Computed values

extra La atom in organosilicate glass (SiCOH) with one methyl group to each Si, mean over cells' lowest sites
functional: PBEsol on r²SCAN geometries
remark: not checked against measurements; the glass is a bond-switching model
(2+/1+) double donor level above the valence band: 1.17 eV
(1+/0) donor level above the valence band: 4.31 eV

organosilicate glass (SiCOH) with CH2 as a quarter of its bridges (modelled as Si32C16O48H32), reaction Si-O + HCl → Si-Cl + H-O of one molecule with one Si-O bond, at one 1.63 Å bond picked for a low transition state, with the attacked Si bonded to 2 O and 2 C, and the leaving O to 2 Si at an angle of 134° to the bond
functional: rev-vdW-DF2 on r²SCAN+rVV10 geometries
remark: barely checked against measurements; the glass is a bond-switching model; probably about 0.2 eV too low, to judge by coupled cluster on molecules; the attacked bond doesn't fully break
energy of the activated complex relative to the free gas and the bare glass: 0.90 eV
barrier height from the molecule's lowest-energy configuration adjacent to the bond: 1.35 eV

hcp Os
functional: r²SCAN + Boltzmann transport
a-axis phonon-limited resistivity at 673 K: 20.0 μΩ·cm
ρc(673 K), phonon-limited: 13.4 μΩ·cm
average electrical resistivity over crystal directions at 673 K, phonon scattering only: 17.2 μΩ·cm

gas-phase reaction SiH3Cl → SiH2Cl + H
functional: a collision-limit estimate on PBE0-D3(BJ)
remark: not checked against measurements
upper bound on log10(k∞/s⁻¹) at 200 °C: -22.9
upper bound on log10(k∞/s⁻¹) at 300 °C: -15.9
upper bound on log10(k∞/s⁻¹) at 400 °C: -10.9

LuB4 in P4/mbm, No. 127, r2SCAN structure
functional: PBEsol + Boltzmann transport with a constant mean free path
remark: the same calculation in r2SCAN missed its lab check; so anisotropic that a polycrystal's value can lie far from the mean
ordinary Hall coefficient for B ∥ a and ωcτ ≪ 1 at 295 K (RH < 0 for electrons): -2.31 ×10⁻¹⁰ m³/C
ordinary Hall coefficient R0 in the low-field limit (T = 295 K, H ∥ c, negative for electrons): -10.1 ×10⁻¹⁰ m³/C
directionally averaged low-field Hall coefficient R0 at T = 295 K: -4.90 ×10⁻¹⁰ m³/C

gaseous Ni(CO)4, name: tetracarbonylnickel
functional: CCSD(T)//ωB97X-D3(BJ)
remark: not checked against measurements; a large triples correction
vertical ionisation energy (VIE): 8.95 eV

the (21-31) twin boundary in hcp Re
functional: RPBE
remark: the same calculation in r2SCAN missed its lab check
interfacial energy of the grain boundary: 1.619 J/m²

O vacancy with added Cl near the interface of orthorhombic Hf0.5Zr0.5O2(100) on amorphous SiO2, 0.3 Å into the orthorhombic Hf0.5Zr0.5O2 from interface 1
functional: HSE06
remark: one site in one model
total spin magnetic moment (q = 0): 1 Bohr magnetons
d_min of the Cl atom (bond to Hf, q = 0): 2.461 Å
IAO charge of the Cl atom, charge state 0: -0.26 e
largest atomic Hirshfeld spin population, on Zr, charge state 0: 0.69 Bohr magnetons

bare Ru(0001), reaction HfCl4 → HfCl3* + Cl* at a full inhibitor layer of methanesulfonic acid (bound by MeSO3H → CH3SO3* + ½ H2; 5.7 per nm²), 1.57 nm² cell
functional: optB88-vdW//r²SCAN+rVV10
remark: not checked against measurements; a product has no bond to the surface, and might desorb; includes a rearrangement of the surface; the inhibitors move aside, over an unknown barrier
reaction energy to the adsorbed products, relative to the separated reactants: -0.98 eV

Si(100)-(2×1) slab fully F-capped at the dimers, one F per dimer atom, etch step (*Si)2SiF2 + HF(g) → (*Si)SiF3 + *SiH (HF breaking the Si-Si back bond; once the site has reacted with 1 F2), 1.18 nm² cell
functional: RPBE//r²SCAN+rVV10
remark: r2SCAN+rVV10 missed its lab check on barriers
activation energy from the adsorbed state: 1.39 eV
ΔETS (relative to the separated reactants): 1.46 eV
reverse activation barrier, Ea,rev: 2.22 eV
largest cumulative energy rise between any state and a later one on the reaction pathway: 1.46 eV

the gas-phase dissociative ionization e⁻ + Si(OH)2(OMe)2 → Si(OH)2(OMe)⁺ + OCH3 + 2 e⁻
functional: ωB97M-V//ωB97X-D3(BJ)
remark: not checked against measurements
thermochemical reaction threshold ΔE(0 K): 11.69 eV

wurtzite-structure Al0.83Sc0.17N with 8.33% of its cation sites occupied by Y, stress-free, one quasi-random Al36Sc8Y4N48 cell, single domain
functional: r²SCAN+rVV10
remark: not checked against measurements
elastic modulus C11: 310 GPa
elastic modulus C12: 150 GPa
elastic modulus C13: 126 GPa
elastic modulus C33: 250 GPa
elastic modulus C44: 99 GPa

amorphous oxide with a metal composition of In:Ga:Zn = 5:1:6, O vacancy (charge +1; the missing O was bonded to 1 In and 3 Zn; nearest metals Zn at 1.8 Å, In at 2.0 Å, Zn at 2.5 Å, Zn at 2.8 Å and Zn at 3.7 Å)
functional: LAK on r²SCAN geometries
remark: not checked against measurements; a learned potential made the glass; it may ionize in a larger cell; this form is never the stable one in HSE06
rms width of the whole ESR spectrum from In, Ga and H hyperfine coupling: 287.4 mT
standard deviation of the full EPR spectrum due to In, Ga and H hyperfine splittings excluding the largest-contributing nucleus: 7.7 mT
spin PR (fraction of the ~160-atom supercell): 0.045

dissociative attachment process e + HfOBr → O⁻ + HfBr in the gas phase
functional: r²SCAN-D4//ωB97X-D3(BJ)
remark: not checked against measurements
thermochemical reaction threshold ΔE(0 K): 6.45 eV

InAuSr in Pnma, No. 62, r2SCAN structure, axes b < a < c
functional: r²SCAN with spin–orbit coupling
(ρ₀λ)_a, constant mean free path: 42.1 ×10⁻¹⁶ Ω m²
resistivity–mean free path product for transport along b, constant-λ approximation: 23.4 ×10⁻¹⁶ Ω m²
product of bulk resistivity and electron mean free path for current along c, with constant mean free path: 26.7 ×10⁻¹⁶ Ω m²
product of bulk resistivity and electron mean free path ρ0λ (constant λ, conductivity averaged over directions): 28.8 ×10⁻¹⁶ Ω m²

amorphous indium zinc oxide with an atomic In:Zn ratio of 1:2, Zn atom (bonded to 4 O; 4.00 Å from the defect) at interstitial H (charge -1; as H on metal; nearest metals In at 1.9 Å, In at 1.9 Å, In at 3.1 Å, Zn at 3.1 Å and Zn at 3.2 Å)
functional: LAK on r²SCAN geometries
remark: such values missed their lab check; a learned potential made the glass; usually not the lowest form at this charge
QCC C_Q for Zn-67: -15.5 MHz

uncovered (111) face of CoSi2 with a terminal silicon–cobalt–silicon trilayer, surface Co atom (bonded to 6 Si, and to Cl and Ta of the adsorbate; 0.5 Å below the adsorbate-free surface's top heavy atom) beside reacted TaCl5 (split into Cl3Ta (on Co and Si), Cl (on Si) and Cl (on Co and Si)), coverage 0.91 per nm²
functional: RPBE ΔSCF on r²SCAN+rVV10 geometries
remark: its lab check passed, but had no case like this; its calibration, in a metal, may not carry over; other products may be lower
EB(Co 2p3/2) (EF = 0, calibrated to one experimental line): 778.32 eV

aqueous reaction CH3C(O)OOH + H16Si10 (SMILES [SiH2]1[SiH]2[SiH2][SiH]3[SiH2][SiH]1[SiH2][SiH]([SiH2]2)[SiH2]3) → CH3COOH + H16OSi10 (SMILES O1[SiH2][SiH]2[SiH2][SiH]3[SiH2][SiH]1[SiH2][SiH]([SiH2]2)[SiH2]3), undissociated molecules at 1 mol/L in pure water, no explicit solvent
functional: PBE0-D3(BJ)/SMD//B3LYP-D4
remark: checked against only a few measurements
Gibbs free energy of reaction at 25 °C: -439.4 kJ/mol

BH* → B* + H* on Rh(211)
functional: rev-vdW-DF2
remark: this method missed its lab check; no saddle was found on the path
peak energy of the proposed reaction pathway with respect to the adsorbed reactant: 0.00 eV

Ru(acac)(CO)2 adsorbed on Ru/Si-terminated CsCl-type RuSi(110), acac: acetylacetonate
functional: rev-vdW-DF2
smallest bond length between Ru of the adsorbate and Si of the surface: 2.31 Å
minimum Ru-Ru bond length between adsorbate and surface: 2.75 Å
smallest bond length between C of the adsorbate and Ru of the surface: 2.04 Å
maximum C–C bond distance in the adsorbate: 1.50 Å
longest Ru–O bond in the adsorbed species: 2.11 Å
longest C–O bond in the adsorbed species: 1.27 Å

clean (110) surface of tungsten, one impact of a neutral 25 eV Cl atom, incident along the normal, aimed at a point 0.1 Å from the highest W atom, on a line that passes 0.10 Å from W at the top and 1.48 Å from W 2.1 Å below the top, slab at 0 K
functional: r²SCAN molecular dynamics
remark: not checked against measurements; one trajectory, not a mean
number of broken bonds remaining in the slab: 0.00

threefold-coordinated Si with a dangling bond and three Si neighbours near the interface of SiO2 with Si0.75Ge0.25(001) pseudomorphically strained to Si, 0.8 Å into the Si0.75Ge0.25 from interface 2, total charge 0, reaction: Si-H + H′2 → Si-H′ + HH′
functional: RPBE
remark: one path at one site in one model; the same calculation in HSE06 missed its lab check
forward energy barrier: 2.36 eV
reverse energy barrier: 2.36 eV
energy of the final state relative to the initial state: 0.00 eV

Al in Fm-3m, No. 225, Mo-N pair (Mo on Al's site and interstitial N), 108-site supercell
functional: r2SCAN
remark: not checked against measurements; the interaction reaches far, so further shells and periodic images may matter; may not be converged with the k-mesh; only an order of magnitude, with no vibrational entropy
base-10 logarithm of the mass-action constant for pair formation at 100 °C (dilute solution, concentrations per host atom): 2.6
base-10 logarithm of the mass-action constant for pair formation at 400 °C (dilute solution, concentrations per host atom): 1.9

TaN in P-6m2, free-standing 0.92 nm diameter [2-1-10] nanowire, 18 atoms per repeat, as Ta9N9, 300 K, current along the wire
functional: RPBE on rescaled r²SCAN geometries
remark: not checked against measurements; functionals differ widely on its moments; another spin state competes
ballistic conductance: 4.14 G₀
ballistic conductance per unit cross-sectional area: 0.477 ×10¹⁵ S/m²
per-area ballistic conductance ratio (G/A)/(G/A)_bulk: 11.5
σ/σ_bulk in the constant relaxation time approximation with τ = τ_bulk: 11.6
ratio of majority-spin to total ballistic conductance: 40 %

organosilicate glass (SiCOH) in porous form (methyl:Si = 2:3, cell formula Si27C18O45H54), reaction Si-O + H2 → Si-H + H-O of one molecule with one Si-O bond, at the bond with the lowest transition state found
functional: r²SCAN on r²SCAN+rVV10 geometries
remark: barely checked against measurements; the glass is a bond-switching model; probably about 0.2 eV too low, to judge by coupled cluster on molecules
barrier height from the molecule's lowest-energy configuration adjacent to the bond: 2.44 eV

first transition state in the aqueous cleavage of the Si-O bond of Si(OH)3-OAl(OH)3⁻ (a cluster model of a silicate of Al) by water, 3 further explicit waters, in pure water, associative path; at this point: Si-O forms and 2 H transfers
functional: B3LYP-D4/C-PCM
Si–O distance to the leaving group: 1.686 Å
abs(ν_imag): 174 1/cm
forming Si–O bond distance: 1.836 Å
angle between the forming bond and the leaving-group bond: 90 deg

gas-phase negative ion formation via e⁻ + PH2F → PHF⁻ + H
functional: B2GP-PLYP-D3(BJ)//ωB97X-D3(BJ)
remark: not checked against measurements
thermochemical reaction threshold ΔE(0 K): 2.30 eV

amorphous In-Ga-Zn oxide (In:Ga:Zn = 2:3:1), Zn atom (bonded to 4 O; 3.71 Å from the defect) at interstitial H (charge -1; as H on metal; nearest metals Zn at 1.6 Å, Ga at 2.6 Å, Ga at 2.7 Å, Ga at 3.1 Å and Ga at 3.1 Å)
functional: r2SCAN
remark: not checked against measurements; a learned potential made the glass; usually not the lowest form at this charge; without the cell's charged background, about 0.2 eV higher per unit of positive charge; with the core hole its sign may differ
initial-state Zn 1s core-level binding energy shift relative to the Zn average in the defect-free film: -0.13 eV
initial-state contribution to the Zn 1s binding energy shift, referenced to the same atom with no defect present: -0.30 eV

wurtzite AlN with 8.33% Zn and 8.33% Zr on the cation sublattice, (0001) film at -3% biaxial strain, one quasi-random Al40Zn4Zr4N48 cell, single domain
functional: r2SCAN
remark: not checked against measurements
piezoelectric tensor component e33: 1.18 C/m²
piezoelectric tensor component e31: -0.83 C/m²
piezoelectric tensor component e15: -0.56 C/m²
effective thin-film piezoelectric coefficient e31,f: -1.19 C/m²

Pt on Ta's site in amorphous Ta4N5, mean over sites
functional: r2SCAN
remark: a learned potential made the glass
net Bader charge of Pt: -0.30 e
V_Bader(Pt): 20.5 Å3
Pt magnetic moment: 0.0 Bohr magnetons
shortest interatomic distance from Pt: 2.07 Å

(2×1)-reconstructed Si0.5Ge0.5(100) surface with each dimer atom terminated by one hydrogen atom, etch step (*Ge)2(*GeH)SiH + H2O(g) → (*Ge)(*GeH)SiH(OH) + *GeH (H2O breaking the Si-Ge back bond), at the Si that starts bonded to H at 1.49, Ge at 2.38, Ge at 2.39 and Ge at 2.45 Å, whose 2.39 Å bond breaks, 1.22 nm² cell
functional: transition-state theory on HSE06-D3(BJ)//r²SCAN+rVV10
remark: r2SCAN+rVV10 missed its lab check on barriers; one random arrangement of the alloy
log10 of the reaction rate per free site in s⁻¹ from the gas phase at 1 Torr and 25 °C: -18.5
log10 of the reaction rate per free site in s⁻¹ from the gas phase at 1 Torr and 250 °C: -9.7
log10 of the reaction rate per free site in s⁻¹ from the gas phase at 1 Torr and 600 °C: -4.8
log₁₀ of the surface reaction rate constant k (s⁻¹) from the adsorbed state at 25 °C: -13.1
log₁₀ of the surface reaction rate constant k (s⁻¹) from the adsorbed state at 250 °C: -3.1

ethylene glycol adsorbed on α-cristobalite SiO2(101) with 4.9 single silanols per nm², coverage 0.61 per nm², intact
functional: rev-vdW-DF2//r²SCAN+rVV10
remark: the same calculation in r2SCAN+rVV10 missed its lab check
binding energy to the surface (negative if bound): -1.00 eV